Computed values

InGaV2O8 (P2), 1 + 1 superlattice by BEEF-vdW => CBM effective mass 1.72 m_0